Calculated properties

[HSE06] KLuO2 (R-3m, no. 166): theoretical density = 5.681 g/cm^3, mean NN distance = 2.306 angstrom, cell parameter a = 3.433 angstrom, cell parameter along the c axis = 21.14 angstrom, mean bond length between the K site and its 2 nearest neighbours = 2.420 angstrom
[r2SCAN] Nb3Ta3C4 (Amm2, no. 38): theoretical density = 11.97 g/cm^3, mean NN distance = 2.317 angstrom, cell parameter a = 3.156 angstrom, unit-cell parameter b = 8.735 angstrom, cell parameter along the c axis = 8.750 angstrom, average bond length from Nb to its 4 closest atoms = 2.372 angstrom
[HSE06] KNaSeO4 (I-4, no. 82): theoretical density = 2.341 g/cm^3, mean NN distance = 1.890 angstrom, cell parameter a = 5.918 angstrom, cell parameter along the c axis = 8.308 angstrom, mean bond length between the K site and its 4 nearest neighbours = 2.719 angstrom
[r2SCAN] V3HfCN3 (Amm2, no. 38): theoretical density = 8.361 g/cm^3, mean NN distance = 2.065 angstrom, cell parameter a = 3.007 angstrom, unit-cell parameter b = 5.970 angstrom, cell parameter along the c axis = 8.526 angstrom, mean bond length between the V site and its 6 nearest neighbours = 2.112 angstrom